Computed values

According to DFT (r2SCAN), GaCr3HfSe8 [R3m] has a vibrational Helmholtz free energy at 50 K of 31 meV/atom, a vibrational Helmholtz free energy at 100 K of 27 meV/atom, a vibrational Helmholtz free energy at 200 K of 8 meV/atom, a vibrational Helmholtz free energy at 298 K of -22 meV/atom, a vibrational Helmholtz free energy at 600 K of -156 meV/atom and a vibrational Helmholtz free energy at 1000 K of -393 meV/atom.
At the DFT (r2SCAN) level, In₂Mg₄N [I4₁/amd, #141] shows a vibrational Helmholtz free energy at 50 K of 40 meV/atom, a vibrational Helmholtz free energy at 100 K of 37 meV/atom, a vibrational Helmholtz free energy at 200 K of 21 meV/atom, a vibrational Helmholtz free energy at 298 K of -5 meV/atom, a vibrational Helmholtz free energy at 600 K of -125 meV/atom and a vibrational Helmholtz free energy at 1000 K of -342 meV/atom.
According to r²SCAN+rVV10, AgInTe2 [I-42d] has a vibrational Helmholtz free energy at 50 K of 17 meV/atom, a vibrational Helmholtz free energy at 100 K of 8 meV/atom, a vibrational Helmholtz free energy at 200 K of -24 meV/atom, a vibrational Helmholtz free energy at 298 K of -68 meV/atom, a vibrational Helmholtz free energy at 600 K of -247 meV/atom and a vibrational Helmholtz free energy at 1000 K of -544 meV/atom.
At the DFT (r2SCAN) level, HfNiSi [F4̄3m, #216] shows a vibrational Helmholtz free energy at 50 K of 42 meV/atom, a vibrational Helmholtz free energy at 100 K of 40 meV/atom, a vibrational Helmholtz free energy at 200 K of 26 meV/atom, a vibrational Helmholtz free energy at 298 K of 4 meV/atom, a vibrational Helmholtz free energy at 600 K of -108 meV/atom and a vibrational Helmholtz free energy at 1000 K of -314 meV/atom.
According to r²SCAN+U, CaF₆Mo [R3̄, #148] has a vibrational Helmholtz free energy at 50 K of 46 meV/atom, a vibrational Helmholtz free energy at 100 K of 43 meV/atom, a vibrational Helmholtz free energy at 200 K of 27 meV/atom, a vibrational Helmholtz free energy at 298 K of 2 meV/atom, a vibrational Helmholtz free energy at 600 K of -115 meV/atom and a vibrational Helmholtz free energy at 1000 K of -328 meV/atom.
At the DFT (r2SCAN) level, β-Y2NCl3 [C2/m] shows a vibrational Helmholtz free energy at 50 K of 42 meV/atom, a vibrational Helmholtz free energy at 100 K of 39 meV/atom, a vibrational Helmholtz free energy at 200 K of 24 meV/atom, a vibrational Helmholtz free energy at 298 K of -1 meV/atom, a vibrational Helmholtz free energy at 600 K of -118 meV/atom and a vibrational Helmholtz free energy at 1000 K of -331 meV/atom.
At the DFT (r2SCAN) level, BaSi7N10 [Pc] shows a vibrational Helmholtz free energy at 50 K of 108 meV/atom, a vibrational Helmholtz free energy at 100 K of 107 meV/atom, a vibrational Helmholtz free energy at 200 K of 102 meV/atom, a vibrational Helmholtz free energy at 298 K of 92 meV/atom, a vibrational Helmholtz free energy at 600 K of 35 meV/atom and a vibrational Helmholtz free energy at 1000 K of -91 meV/atom.
According to r²SCAN+rVV10, AgGaSTe [Cc, #9] has a vibrational Helmholtz free energy at 50 K of 27 meV/atom, a vibrational Helmholtz free energy at 100 K of 21 meV/atom, a vibrational Helmholtz free energy at 200 K of -4 meV/atom, a vibrational Helmholtz free energy at 298 K of -40 meV/atom, a vibrational Helmholtz free energy at 600 K of -193 meV/atom and a vibrational Helmholtz free energy at 1000 K of -455 meV/atom.
At the DFT (r2SCAN) level, CuAl2-type iron digermanide shows a vibrational Helmholtz free energy at 50 K of 32 meV/atom, a vibrational Helmholtz free energy at 100 K of 29 meV/atom, a vibrational Helmholtz free energy at 200 K of 12 meV/atom, a vibrational Helmholtz free energy at 298 K of -15 meV/atom, a vibrational Helmholtz free energy at 600 K of -143 meV/atom and a vibrational Helmholtz free energy at 1000 K of -371 meV/atom.
According to r²SCAN+rVV10, tungstenite (tungsten(IV) sulfide) [P6₃/mmc, #194] has a vibrational Helmholtz free energy at 50 K of 53 meV/atom, a vibrational Helmholtz free energy at 100 K of 51 meV/atom, a vibrational Helmholtz free energy at 200 K of 41 meV/atom, a vibrational Helmholtz free energy at 298 K of 22 meV/atom, a vibrational Helmholtz free energy at 600 K of -75 meV/atom and a vibrational Helmholtz free energy at 1000 K of -261 meV/atom.
According to DFT (r2SCAN), F₈In₂Mg [C2/m, #12] has a vibrational Helmholtz free energy at 50 K of 53 meV/atom, a vibrational Helmholtz free energy at 100 K of 51 meV/atom, a vibrational Helmholtz free energy at 200 K of 39 meV/atom, a vibrational Helmholtz free energy at 298 K of 19 meV/atom, a vibrational Helmholtz free energy at 600 K of -81 meV/atom and a vibrational Helmholtz free energy at 1000 K of -272 meV/atom.
At the DFT (r2SCAN) level, barium rhenium hydride (BaReH₉) [P6₃/mmc, #194] shows a vibrational Helmholtz free energy at 50 K of 180 meV/atom, a vibrational Helmholtz free energy at 100 K of 178 meV/atom, a vibrational Helmholtz free energy at 200 K of 171 meV/atom, a vibrational Helmholtz free energy at 298 K of 160 meV/atom, a vibrational Helmholtz free energy at 600 K of 106 meV/atom and a vibrational Helmholtz free energy at 1000 K of -4 meV/atom.
At the DFT (r2SCAN) level, BaV2SiO8 [P-3] shows a vibrational Helmholtz free energy at 50 K of 80 meV/atom, a vibrational Helmholtz free energy at 100 K of 78 meV/atom, a vibrational Helmholtz free energy at 200 K of 69 meV/atom, a vibrational Helmholtz free energy at 298 K of 53 meV/atom, a vibrational Helmholtz free energy at 600 K of -28 meV/atom and a vibrational Helmholtz free energy at 1000 K of -190 meV/atom.
At the DFT (r2SCAN) level, CdGe₂MgP₄ [I4̄, #82] shows a vibrational Helmholtz free energy at 50 K of 44 meV/atom, a vibrational Helmholtz free energy at 100 K of 41 meV/atom, a vibrational Helmholtz free energy at 200 K of 26 meV/atom, a vibrational Helmholtz free energy at 298 K of 2 meV/atom, a vibrational Helmholtz free energy at 600 K of -111 meV/atom and a vibrational Helmholtz free energy at 1000 K of -320 meV/atom.
At the DFT (r2SCAN) level, PdAu15 [P-6m2] shows a vibrational Helmholtz free energy at 50 K of 14 meV/atom, a vibrational Helmholtz free energy at 100 K of 5 meV/atom, a vibrational Helmholtz free energy at 200 K of -29 meV/atom, a vibrational Helmholtz free energy at 298 K of -74 meV/atom, a vibrational Helmholtz free energy at 600 K of -258 meV/atom and a vibrational Helmholtz free energy at 1000 K of -563 meV/atom.
According to DFT (r2SCAN), AlNbO4 [C2/m] has a vibrational Helmholtz free energy at 50 K of 80 meV/atom, a vibrational Helmholtz free energy at 100 K of 79 meV/atom, a vibrational Helmholtz free energy at 200 K of 73 meV/atom, a vibrational Helmholtz free energy at 298 K of 61 meV/atom, a vibrational Helmholtz free energy at 600 K of -10 meV/atom and a vibrational Helmholtz free energy at 1000 K of -158 meV/atom.
According to DFT (r2SCAN), BiMgO₅P [P2₁/c, #14] has a vibrational Helmholtz free energy at 50 K of 81 meV/atom, a vibrational Helmholtz free energy at 100 K of 79 meV/atom, a vibrational Helmholtz free energy at 200 K of 70 meV/atom, a vibrational Helmholtz free energy at 298 K of 54 meV/atom, a vibrational Helmholtz free energy at 600 K of -27 meV/atom and a vibrational Helmholtz free energy at 1000 K of -188 meV/atom.
According to DFT (r2SCAN), potassium orthophosphate (K₃PO₄) [Pnma, #62] has a vibrational Helmholtz free energy at 50 K of 65 meV/atom, a vibrational Helmholtz free energy at 100 K of 63 meV/atom, a vibrational Helmholtz free energy at 200 K of 48 meV/atom, a vibrational Helmholtz free energy at 298 K of 26 meV/atom, a vibrational Helmholtz free energy at 600 K of -79 meV/atom and a vibrational Helmholtz free energy at 1000 K of -273 meV/atom.
At the r²SCAN+U level, CrO₆ScSr₃ [R3̄c, #167] shows a vibrational Helmholtz free energy at 50 K of 58 meV/atom, a vibrational Helmholtz free energy at 100 K of 56 meV/atom, a vibrational Helmholtz free energy at 200 K of 47 meV/atom, a vibrational Helmholtz free energy at 298 K of 29 meV/atom, a vibrational Helmholtz free energy at 600 K of -63 meV/atom and a vibrational Helmholtz free energy at 1000 K of -241 meV/atom.
At the DFT (r2SCAN) level, lutetium orthoniobate (LuNbO₄) [P2/c, #13] shows a vibrational Helmholtz free energy at 50 K of 68 meV/atom, a vibrational Helmholtz free energy at 100 K of 66 meV/atom, a vibrational Helmholtz free energy at 200 K of 57 meV/atom, a vibrational Helmholtz free energy at 298 K of 41 meV/atom, a vibrational Helmholtz free energy at 600 K of -45 meV/atom and a vibrational Helmholtz free energy at 1000 K of -215 meV/atom.
At the DFT (r2SCAN) level, CaBi2TiO6 [R3] shows a vibrational Helmholtz free energy at 50 K of 55 meV/atom, a vibrational Helmholtz free energy at 100 K of 52 meV/atom, a vibrational Helmholtz free energy at 200 K of 39 meV/atom, a vibrational Helmholtz free energy at 298 K of 18 meV/atom, a vibrational Helmholtz free energy at 600 K of -85 meV/atom and a vibrational Helmholtz free energy at 1000 K of -278 meV/atom.
At the DFT (r2SCAN) level, BaF₃ [Pmmn, #59] shows a vibrational Helmholtz free energy at 50 K of 33 meV/atom, a vibrational Helmholtz free energy at 100 K of 28 meV/atom, a vibrational Helmholtz free energy at 200 K of 9 meV/atom, a vibrational Helmholtz free energy at 298 K of -21 meV/atom, a vibrational Helmholtz free energy at 600 K of -156 meV/atom and a vibrational Helmholtz free energy at 1000 K of -394 meV/atom.
According to r²SCAN+U, B₇FMn₃O₁₃ [R3c, #161] has a vibrational Helmholtz free energy at 50 K of 114 meV/atom, a vibrational Helmholtz free energy at 100 K of 113 meV/atom, a vibrational Helmholtz free energy at 200 K of 109 meV/atom, a vibrational Helmholtz free energy at 298 K of 100 meV/atom, a vibrational Helmholtz free energy at 600 K of 44 meV/atom and a vibrational Helmholtz free energy at 1000 K of -77 meV/atom.
At the DFT (r2SCAN) level, NiS₆Ti₃ [P3̄1c, #163] shows a vibrational Helmholtz free energy at 50 K of 43 meV/atom, a vibrational Helmholtz free energy at 100 K of 42 meV/atom, a vibrational Helmholtz free energy at 200 K of 29 meV/atom, a vibrational Helmholtz free energy at 298 K of 8 meV/atom, a vibrational Helmholtz free energy at 600 K of -100 meV/atom and a vibrational Helmholtz free energy at 1000 K of -302 meV/atom.